DFT results

Formula  Symmetry  Functional  Result
Ac2H5  I41/amd  r²SCAN  actinium 6d occupation number per atom 1.9; occupied Ac 6d band center relative to the Fermi level -4.20 eV; actinium 5f occupation number per atom 0.4; occupied Ac 5f band center relative to the Fermi level -3.89 eV; hydrogen 1s occupation number per atom 1.1; occupied H 1s band center relative to the Fermi level -4.63 eV
Sn2Mg5Ba  Immm, No. 71  r²SCAN  barium 5p occupation number per atom 6.0; occupied Ba 5p band center relative to the Fermi level -14.32 eV; tin 5s occupation number per atom 1.8; occupied Sn 5s band center relative to the Fermi level -7.67 eV; tin 5p occupation number per atom 4.4; occupied Sn 5p band center relative to the Fermi level -2.44 eV
MnHfGe  I4/mmm, No. 139  r²SCAN  germanium 4p occupation number per atom 3.3; occupied Ge 4p band center relative to the Fermi level -3.51 eV
W3Te2S4  P3m1, No. 156  r²SCAN+rVV10  sulfur 3p occupation number per atom 4.3; barycentre of the filled part of the S 3p band referenced to the valence band edge Ev -4.91 eV
ordered Mg2In0.5Ga0.5  C2/m, No. 12  r²SCAN  gallium 4p occupation number per atom 3.2; occupied Ga 4p band center relative to the Fermi level -2.76 eV
MoAgRbCl6  P312, No. 149  r²SCAN+U+rVV10  rubidium 4p occupation number per atom 6.0; barycentre of the filled part of the Rb 4p band referenced to the valence band edge Ev -9.62 eV; silver 4d occupation number per atom 9.9; barycentre of the filled part of the Ag 4d band referenced to the valence band edge Ev -1.69 eV; molybdenum 4d occupation number per atom 4.4; chlorine 3p occupation number per atom 5.5
CaNi4Ge  Cmmm  r²SCAN  nickel 3d occupation number per atom 8.9; occupied Ni 3d band center relative to the Fermi level -1.82 eV; germanium 4s occupation number per atom 1.5; occupied Ge 4s band center relative to the Fermi level -9.72 eV; germanium 4p occupation number per atom 3.3; occupied Ge 4p band center relative to the Fermi level -4.19 eV
Ca3PCl3  Pm-3m, No. 221  r²SCAN+rVV10  phosphorus 3p occupation number per atom 5.1; barycentre of the filled part of the P 3p band referenced to the valence band edge Ev -0.90 eV; chlorine 3p occupation number per atom 5.8; barycentre of the filled part of the Cl 3p band referenced to the valence band edge Ev -4.35 eV
RhCu3K2F12  P-1, No. 2  r²SCAN+U  potassium 3p occupation number per atom 6.0; barycentre of the filled part of the K 3p band referenced to the valence band edge Ev -11.37 eV; copper 3d occupation number per atom 9.1; barycentre of the filled part of the Cu 3d band referenced to the valence band edge Ev -3.45 eV; rhodium 4d occupation number per atom 6.6; barycentre of the filled part of the Rh 4d band referenced to the valence band edge Ev -3.20 eV
Ru2Y13  P-1, No. 2  r²SCAN  yttrium 4d occupation number per atom 2.0; occupied Y 4d band center relative to the Fermi level -1.32 eV; ruthenium 4d occupation number per atom 7.5; occupied Ru 4d band center relative to the Fermi level -2.39 eV
Pa2K2S5  Cmce, No. 64  r²SCAN+rVV10  potassium 3p occupation number per atom 6.0; barycentre of the filled part of the K 3p band referenced to the valence band edge Ev -14.87 eV; protactinium 6d occupation number per atom 2.5; protactinium 5f occupation number per atom 1.7; barycentre of the filled part of the Pa 5f band referenced to the valence band edge Ev -1.89 eV; sulfur 3p occupation number per atom 4.6
Nb6CeCl18  R-3, No. 148  r²SCAN+U  cerium 5d occupation number per atom 1.5; cerium 4f occupation number per atom 1.2; barycentre of the filled part of the Ce 4f band referenced to the valence band edge Ev -0.78 eV; niobium 4d occupation number per atom 3.8; barycentre of the filled part of the Nb 4d band referenced to the valence band edge Ev -3.32 eV; chlorine 3p occupation number per atom 5.3